Relaxed structures from a DFT study of Cl on Te's site at the Zn core of the 30° Shockley partial in ZnTe (F-43m)

They can include metastable forms and reference structures, such as a clean host or a free molecule. Learned potentials proposed many of the starting structures, and made any amorphous part.

The defect in the dipole's cell (ClTe287Zn288, net moment 1 μB), relaxed in r2SCAN:
576
Lattice="23.1802 -21.2111 1.0321 21.8721 21.2111 -1.1864 0 0 17.2967" pbc="T T T"
Te 11.874 10.111 -0.565
Zn 14.38 10.986 -0.451
Zn 29.387 11.078 -0.534
Te 29.391 13.696 -0.493
Te 16.927 6.585 -0.388
Zn 19.421 7.471 -0.35
Zn 26.919 7.533 -0.419
Te 19.409 10.124 -0.38
Te 26.907 10.163 -0.431
Zn 21.904 11.018 -0.376
Te 14.411 13.657 -0.443
Te 21.919 13.665 -0.351
Zn 16.924 14.528 -0.365
Zn 24.417 14.567 -0.384
Zn 24.523 3.979 -0.268
Te 24.451 6.619 -0.35
Te 24.457 17.209 -0.31
Zn 19.502 18.087 -0.265
Te 27.246 -0.448 -0.065
Zn 22.232 0.436 -0.076
Zn 29.682 0.503 -0.115
Zn 14.735 0.343 -0.001
Zn 19.901 -3.097 0.106
Zn 27.437 -3.103 0.149
Te 17.429 -3.984 0.169
Te 32.578 -3.896 0.278
Te 15.01 -7.516 0.352
Zn 32.564 -6.594 0.375
Zn 12.474 -3.079 0.352
Zn 10.016 -6.625 0.587
Te 10.001 -4.023 0.641
Te 40.165 -4.025 0.742
Zn 35.101 -3.047 0.68
Zn 5.088 -3.09 0.81
Te 42.825 -0.464 0.898
Te 5.176 -0.443 0.931
Te 35.237 -0.351 1.023
Zn 40.37 0.447 0.95
Zn 2.731 0.457 1.03
Te 40.537 3.092 1.181
Zn 5.513 3.971 1.278
Zn 35.649 4.065 1.298
Cl 33.278 3.253 1.415
Te 35.636 6.669 1.403
Zn 8.105 7.464 1.485
Te 10.687 2.972 1.566
Zn 30.62 7.604 1.583
Te 30.648 10.213 1.616
Zn 13.17 3.896 1.72
Te 13.15 6.571 1.674
Te 28.179 6.656 1.746
Te 15.646 10.118 1.722
Zn 25.649 11.045 1.739
Zn 28.152 14.586 1.686
Zn 28.226 4.034 1.823
Te 20.699 6.605 1.822
Zn 15.65 7.452 1.759
Zn 23.182 7.499 1.811
Te 23.162 10.142 1.785
Zn 18.148 10.998 1.778
Te 18.171 13.655 1.799
Te 25.658 13.681 1.767
Zn 20.675 14.547 1.816
Te 18.287 3.07 1.88
Te 25.789 3.086 1.904
Zn 20.766 3.957 1.903
Te 20.725 17.197 1.89
Zn 23.233 18.105 1.866
Zn 11.169 0.3 1.981
Te 23.499 -0.455 2.101
Te 30.927 -0.398 2.079
Zn 18.5 0.428 2.097
Zn 25.959 0.445 2.073
Te 16.053 -0.473 2.168
Te 26.148 -18.104 2.284
Zn 21.176 -17.212 2.312
Te 21.173 -3.983 2.277
Te 28.739 -3.955 2.339
Zn 16.169 -3.106 2.336
Zn 23.655 -3.102 2.264
Te 21.247 -14.568 2.388
Te 28.751 -14.577 2.405
Zn 23.758 -13.681 2.372
Te 23.775 -11.029 2.396
Zn 18.774 -10.151 2.431
Zn 26.283 -10.154 2.416
Te 18.747 -7.512 2.41
Te 26.274 -7.495 2.381
Zn 21.237 -6.627 2.363
Zn 28.779 -6.627 2.434
Zn 31.243 -3.076 2.385
Zn 33.25 0.769 2.42
Zn 16.285 -13.673 2.476
Te 31.3 -11.068 2.507
Te 16.276 -11.042 2.51
Zn 13.757 -6.644 2.528
Te 13.717 -4.03 2.482
Zn 33.807 -10.192 2.61
Te 33.823 -7.506 2.555
Zn 11.281 -10.138 2.675
Te 11.267 -7.524 2.722
Zn 36.34 -6.661 2.739
Te 36.397 -3.987 2.804
Zn 8.806 -3.099 2.847
Te 6.303 -3.998 2.947
Zn 38.937 -3.135 2.911
Te 8.858 -0.476 3.083
Te 39.139 -0.477 3.101
Zn 36.695 0.407 3.144
Zn 6.436 0.479 3.086
Zn 44.067 0.45 3.08
Te 1.473 -0.451 3.178
Zn 39.283 3.998 3.336
Te 6.773 3.108 3.444
Te 36.765 3.077 3.434
Zn 9.365 3.917 3.64
Zn 34.451 7.587 3.6
Te 9.35 6.588 3.671
Te 31.918 6.79 3.734
Zn 11.871 7.437 3.817
Te 11.878 10.121 3.762
Zn 29.386 11.077 3.798
Te 29.39 13.697 3.834
Te 14.508 3.048 3.939
Te 16.931 6.593 3.94
Zn 26.918 7.535 3.92
Te 19.41 10.128 3.945
Te 26.905 10.165 3.895
Zn 14.384 10.994 3.874
Te 14.41 13.664 3.879
Zn 24.417 14.568 3.941
Te 29.442 3.07 3.989
Zn 16.994 3.938 4.024
Te 24.45 6.619 3.976
Zn 19.425 7.476 3.978
Zn 21.905 11.02 3.95
Te 21.919 13.666 3.973
Zn 16.924 14.53 3.963
Te 24.456 17.21 4.012
Te 22.05 3.078 4.081
Zn 24.516 3.979 4.058
Zn 19.499 18.088 4.065
Zn 31.671 4.302 4.187
Te 12.354 -0.499 4.31
Te 19.777 -0.457 4.271
Te 27.191 -0.461 4.268
Zn 14.788 0.421 4.319
Zn 22.237 0.437 4.251
Zn 29.64 0.4 4.253
Te 24.932 -3.984 4.443
Zn 19.907 -3.099 4.432
Te 22.394 -18.111 4.463
Zn 24.918 -17.217 4.453
Te 24.994 -14.564 4.531
Te 22.499 -7.507 4.529
Zn 24.995 -6.634 4.532
Te 17.438 -3.992 4.497
Zn 27.422 -3.109 4.474
Te 17.503 -14.575 4.62
Zn 20.01 -13.681 4.556
Zn 27.516 -13.696 4.569
Te 20.019 -11.038 4.587
Te 27.538 -11.032 4.584
Zn 22.52 -10.155 4.556
Te 30.061 -7.497 4.61
Zn 17.495 -6.625 4.576
Te 32.594 -3.905 4.584
Zn 12.456 -3.106 4.634
Zn 30.056 -10.178 4.662
Zn 15.041 -10.145 4.685
Te 15.014 -7.525 4.679
Zn 32.566 -6.6 4.69
Te 12.537 -11.011 4.819
Zn 10.02 -6.642 4.908
Te 10.002 -4.032 4.979
Zn 35.142 -3.138 4.972
Te 40.162 -4.023 5.075
Zn 5.089 -3.091 5.129
Zn 33.149 0.754 5.07
Te 42.82 -0.463 5.236
Te 5.183 -0.444 5.239
Te 35.433 -0.479 5.307
Zn 40.362 0.446 5.294
Zn 2.736 0.458 5.347
Zn 10.043 0.3 5.407
Te 40.512 3.095 5.482
Zn 5.528 3.967 5.618
Zn 35.683 4.108 5.632
Te 35.681 6.711 5.734
Te 10.584 2.964 5.809
Zn 8.113 7.445 5.842
Te 33.209 3.233 5.929
Zn 30.644 7.608 5.949
Te 30.649 10.217 5.949
Te 13.125 6.519 6
Te 15.637 10.101 6.046
Zn 28.143 14.579 6.015
Zn 13.134 3.814 6.055
Te 20.702 6.605 6.148
Te 28.192 6.647 6.069
Zn 15.624 7.429 6.086
Zn 23.184 7.498 6.139
Te 23.161 10.14 6.111
Zn 18.14 10.988 6.105
Zn 25.648 11.041 6.068
Te 18.169 13.648 6.124
Te 25.652 13.675 6.093
Zn 20.674 14.543 6.142
Te 18.295 3.07 6.21
Te 25.768 3.084 6.237
Zn 20.772 3.958 6.232
Zn 28.206 4.014 6.153
Te 20.728 17.194 6.216
Zn 23.237 18.104 6.192
Te 23.494 -0.456 6.436
Te 31.089 -0.385 6.35
Zn 18.505 0.427 6.415
Zn 25.951 0.443 6.419
Te 16.057 -0.466 6.484
Te 26.156 -18.105 6.607
Zn 21.156 -17.214 6.625
Te 21.175 -3.98 6.605
Zn 16.157 -3.105 6.647
Zn 23.657 -3.101 6.591
Te 21.241 -14.569 6.709
Te 28.756 -14.582 6.736
Zn 23.753 -13.682 6.694
Te 23.774 -11.03 6.718
Zn 26.281 -10.153 6.738
Te 18.753 -7.503 6.737
Te 26.276 -7.495 6.702
Zn 21.241 -6.623 6.688
Te 28.749 -3.954 6.651
Zn 31.246 -3.048 6.668
Zn 16.314 -13.644 6.8
Te 31.301 -11.08 6.841
Te 16.291 -11.021 6.837
Zn 18.786 -10.138 6.757
Zn 13.755 -6.627 6.843
Zn 28.781 -6.623 6.75
Te 13.702 -4.013 6.798
Zn 33.803 -10.191 6.936
Te 33.819 -7.506 6.879
Zn 11.282 -10.134 7.004
Te 11.268 -7.52 7.05
Zn 36.34 -6.678 7.072
Te 36.394 -4.007 7.147
Zn 8.765 -3.063 7.151
Zn 38.926 -3.134 7.24
Te 6.285 -4.01 7.273
Te 39.093 -0.469 7.439
Zn 6.474 0.39 7.409
Zn 44.077 0.45 7.406
Te 1.484 -0.451 7.501
Te 8.869 -0.51 7.543
Zn 36.661 0.506 7.489
Zn 39.344 4.012 7.677
Te 6.757 3.054 7.781
Te 36.835 3.131 7.778
Zn 34.426 7.584 7.916
Zn 9.349 3.785 7.985
Te 9.358 6.507 8.013
Zn 31.897 4.102 8.114
Te 31.93 6.714 8.071
Zn 11.857 7.424 8.135
Te 11.872 10.11 8.083
Zn 29.387 11.076 8.131
Zn 26.928 7.527 8.241
Te 26.908 10.159 8.22
Zn 14.38 10.983 8.199
Te 14.41 13.652 8.209
Te 29.391 13.695 8.16
Te 14.494 3.01 8.268
Te 29.492 3.121 8.305
Zn 16.97 3.926 8.342
Te 16.927 6.586 8.262
Te 24.454 6.62 8.303
Zn 19.421 7.471 8.302
Te 19.408 10.124 8.271
Zn 21.904 11.017 8.276
Te 21.918 13.665 8.299
Zn 16.922 14.528 8.286
Zn 24.417 14.566 8.268
Te 24.456 17.208 8.34
Te 22.05 3.078 8.413
Zn 24.513 3.981 8.393
Zn 19.499 18.087 8.388
Te 12.338 -0.551 8.505
Zn 29.721 0.494 8.475
Te 19.767 -0.455 8.601
Te 27.273 -0.45 8.569
Zn 14.735 0.343 8.649
Zn 22.228 0.436 8.581
Te 22.387 -18.11 8.776
Zn 24.913 -17.218 8.769
Te 17.428 -3.983 8.818
Te 24.948 -3.974 8.765
Zn 19.9 -3.097 8.756
Zn 27.441 -3.104 8.786
Te 17.521 -14.562 8.948
Te 24.99 -14.564 8.852
Zn 20.023 -13.672 8.884
Zn 27.509 -13.692 8.889
Te 20.028 -11.03 8.912
Te 27.535 -11.03 8.906
Zn 22.528 -10.148 8.881
Te 22.507 -7.501 8.853
Te 30.057 -7.491 8.931
Zn 17.491 -6.617 8.9
Zn 25.004 -6.627 8.854
Te 32.577 -3.903 8.899
Zn 30.05 -10.167 8.98
Zn 15.039 -10.138 9.009
Te 15.009 -7.515 9
Zn 32.563 -6.598 9.013
Zn 12.474 -3.079 9.001
Te 12.539 -11.012 9.144
Zn 10.017 -6.626 9.237
Te 10.001 -4.023 9.289
Zn 35.114 -3.148 9.302
Te 40.161 -4.023 9.397
Zn 5.088 -3.091 9.461
Te 35.371 -0.459 9.62
Te 42.817 -0.465 9.556
Te 5.175 -0.443 9.581
Zn 40.36 0.446 9.614
Zn 2.729 0.456 9.681
Te 40.544 3.093 9.822
Zn 5.51 3.971 9.925
Zn 35.69 4.099 9.973
Te 35.677 6.709 10.053
Zn 8.103 7.462 10.132
Zn 33.172 0.72 10.17
Te 10.687 2.972 10.215
Te 33.186 3.281 10.263
Te 13.149 6.572 10.323
Zn 30.661 7.577 10.255
Te 30.656 10.195 10.269
Zn 28.155 14.582 10.34
Zn 13.169 3.897 10.369
Te 28.2 6.644 10.394
Zn 15.648 7.454 10.41
Te 15.644 10.12 10.375
Te 23.165 10.141 10.436
Zn 18.146 10.999 10.428
Zn 25.654 11.041 10.391
Te 18.169 13.656 10.45
Te 25.66 13.678 10.417
Te 18.291 3.072 10.533
Zn 28.236 4.014 10.471
Te 20.702 6.606 10.473
Zn 23.188 7.497 10.464
Zn 20.673 14.547 10.466
Te 20.723 17.197 10.542
Zn 23.232 18.105 10.516
Zn 11.169 0.3 10.63
Te 25.793 3.084 10.557
Zn 20.772 3.958 10.561
Te 23.52 -0.452 10.747
Te 30.963 -0.445 10.716
Zn 18.5 0.429 10.749
Zn 25.986 0.443 10.711
Te 16.053 -0.471 10.818
Te 26.143 -18.104 10.929
Te 21.18 -3.977 10.925
Zn 23.662 -3.098 10.91
Zn 21.181 -17.213 10.956
Te 21.249 -14.567 11.036
Zn 23.759 -13.682 11.02
Te 23.776 -11.03 11.044
Te 26.272 -7.499 11.028
Zn 21.244 -6.62 11.01
Te 28.737 -3.97 10.98
Zn 16.169 -3.105 10.985
Zn 31.247 -3.12 11.019
Te 28.749 -14.578 11.052
Zn 16.31 -13.644 11.122
Zn 26.283 -10.158 11.064
Zn 18.786 -10.136 11.079
Te 18.755 -7.501 11.058
Zn 28.777 -6.639 11.079
Te 13.717 -4.029 11.131
Te 31.298 -11.07 11.154
Te 16.291 -11.019 11.158
Te 33.818 -7.507 11.202
Zn 13.758 -6.643 11.177
Zn 33.804 -10.194 11.258
Zn 11.281 -10.14 11.326
Te 11.268 -7.526 11.37
Zn 36.338 -6.676 11.397
Te 36.388 -4.003 11.47
Zn 8.806 -3.1 11.495
Te 6.304 -4.001 11.597
Zn 38.924 -3.136 11.564
Te 8.858 -0.477 11.732
Zn 44.062 0.45 11.735
Zn 6.437 0.48 11.734
Te 1.469 -0.451 11.829
Te 39.091 -0.471 11.763
Zn 36.661 0.493 11.803
Zn 39.355 4.013 12.002
Te 6.772 3.108 12.091
Te 36.849 3.121 12.107
Zn 34.431 7.585 12.235
Zn 9.363 3.918 12.288
Te 9.349 6.59 12.319
Zn 31.891 4.124 12.447
Te 31.931 6.726 12.409
Te 11.876 10.124 12.411
Zn 11.869 7.439 12.466
Te 26.913 10.156 12.544
Zn 14.381 10.997 12.528
Zn 29.398 11.061 12.45
Te 14.405 13.668 12.541
Te 29.394 13.685 12.485
Te 14.508 3.049 12.588
Te 29.498 3.117 12.644
Te 16.931 6.594 12.589
Te 24.462 6.617 12.627
Zn 19.424 7.476 12.626
Zn 26.936 7.524 12.563
Te 19.409 10.128 12.593
Zn 21.905 11.02 12.598
Te 21.919 13.666 12.62
Zn 16.92 14.533 12.613
Zn 24.418 14.568 12.588
Te 22.069 3.081 12.736
Zn 16.994 3.938 12.673
Zn 24.542 3.976 12.72
Te 24.457 17.209 12.659
Zn 19.495 18.089 12.714
Te 19.787 -0.453 12.918
Te 27.241 -0.456 12.904
Zn 22.249 0.439 12.895
Zn 29.673 0.492 12.858
Te 12.354 -0.499 12.959
Zn 14.787 0.422 12.968
Te 22.394 -18.111 13.112
Zn 24.918 -17.217 13.101
Te 17.441 -3.988 13.146
Te 24.941 -3.976 13.09
Zn 19.911 -3.095 13.079
Zn 27.434 -3.109 13.115
Te 24.993 -14.565 13.18
Zn 20.023 -13.672 13.207
Zn 27.516 -13.698 13.218
Te 20.027 -11.029 13.235
Te 27.537 -11.035 13.233
Zn 22.526 -10.148 13.205
Te 22.504 -7.501 13.177
Zn 17.497 -6.622 13.224
Zn 25 -6.629 13.179
Te 32.579 -3.916 13.242
Te 17.521 -14.562 13.27
Zn 30.055 -10.183 13.311
Zn 15.041 -10.143 13.334
Te 15.016 -7.521 13.328
Te 30.057 -7.503 13.259
Zn 32.563 -6.612 13.342
Zn 12.456 -3.107 13.283
Te 12.541 -11.011 13.469
Zn 10.02 -6.644 13.556
Te 10.002 -4.034 13.628
Zn 35.12 -3.149 13.633
Te 40.155 -4.019 13.726
Zn 5.09 -3.09 13.776
Te 35.367 -0.461 13.949
Te 42.802 -0.463 13.886
Te 5.184 -0.444 13.886
Zn 40.338 0.445 13.951
Zn 2.739 0.459 13.993
Zn 10.043 0.301 14.055
Te 40.537 3.092 14.156
Zn 5.529 3.967 14.266
Zn 35.703 4.1 14.288
Te 35.679 6.708 14.374
Zn 33.17 0.706 14.535
Te 10.583 2.965 14.456
Zn 8.114 7.446 14.492
Te 33.204 3.269 14.591
Te 13.124 6.52 14.648
Zn 30.669 7.567 14.595
Te 30.66 10.188 14.601
Zn 13.133 3.815 14.702
Te 28.205 6.646 14.725
Zn 15.623 7.429 14.734
Te 15.637 10.101 14.695
Zn 25.649 11.039 14.71
Te 25.653 13.674 14.739
Zn 28.144 14.579 14.658
Zn 28.281 4.017 14.826
Te 20.703 6.605 14.794
Zn 23.186 7.497 14.781
Te 23.162 10.14 14.757
Zn 18.14 10.989 14.751
Te 18.17 13.648 14.77
Zn 20.674 14.543 14.788
Zn 23.239 18.104 14.837
Te 18.297 3.07 14.857
Te 25.825 3.09 14.895
Zn 20.775 3.957 14.878
Te 20.729 17.194 14.861
Te 16.059 -0.465 15.131
Te 23.512 -0.45 15.078
Te 30.955 -0.45 15.051
Zn 18.508 0.427 15.06
Zn 25.973 0.448 15.05
Zn 23.663 -3.097 15.237
Te 26.158 -18.104 15.255
Zn 21.176 -17.213 15.285
Zn 23.755 -13.682 15.344
Zn 21.244 -6.62 15.336
Te 21.181 -3.976 15.253
Te 28.731 -3.971 15.306
Zn 16.157 -3.104 15.295
Te 21.244 -14.568 15.361
Te 28.756 -14.581 15.385
Zn 16.312 -13.645 15.446
Te 23.773 -11.03 15.368
Zn 26.28 -10.157 15.388
Zn 18.787 -10.137 15.404
Te 18.755 -7.501 15.385
Te 26.269 -7.5 15.352
Zn 28.774 -6.639 15.402
Te 13.703 -4.013 15.446
Zn 31.241 -3.126 15.357
Te 31.301 -11.078 15.492
Te 16.292 -11.021 15.484
Te 33.817 -7.502 15.534
Zn 13.755 -6.628 15.491
Zn 33.803 -10.188 15.587
Zn 11.281 -10.135 15.648
Te 11.268 -7.521 15.698
Zn 36.332 -6.655 15.731
Te 36.372 -3.976 15.819
Zn 8.766 -3.063 15.799
Te 6.285 -4.011 15.919
Zn 38.914 -3.132 15.892
Zn 44.081 0.45 16.047
Te 1.486 -0.451 16.145
Te 39.059 -0.467 16.099
Zn 6.475 0.391 16.056
Te 8.869 -0.511 16.191
Zn 36.617 0.487 16.175
Zn 39.347 4.014 16.335
Te 6.758 3.055 16.429
Te 36.831 3.117 16.433
Zn 9.35 3.786 16.633
Zn 34.437 7.595 16.552
Te 9.359 6.508 16.661
Zn 31.971 4.11 16.782
Te 31.949 6.709 16.756
Zn 11.858 7.424 16.784
Te 14.493 3.009 16.914
Te 29.57 3.129 17.01
Zn 16.968 3.925 16.986
Te 22.056 3.079 17.055
Te 12.339 -0.551 17.152
Te 19.77 -0.455 17.244
Te 22.397 -18.111 17.435
Zn 24.92 -17.217 17.421
Te 24.944 -3.974 17.416
Te 24.992 -14.564 17.502
Zn 20.019 -13.674 17.533
Zn 27.511 -13.691 17.539
Zn 22.525 -10.149 17.531
Te 22.504 -7.502 17.502
Zn 17.491 -6.618 17.548
Zn 25.001 -6.628 17.506
Te 17.513 -14.563 17.597
Te 20.024 -11.032 17.561
Te 27.536 -11.029 17.556
Zn 30.052 -10.164 17.631
Te 30.057 -7.488 17.584
Zn 15.042 -10.138 17.656
Te 12.541 -11.007 17.792
